Calculated properties

Calculations on Al at the Σ7 (321)[-111] symmetric tilt grain boundary in fcc Rh (1.23 solute atoms per nm²) with PBEsol (remark: the same calculation in r2SCAN missed its lab check) yield a segregation energy at the most stable site, relative to the most stable site in bulk Rh (negative = bound) of -0.19 eV.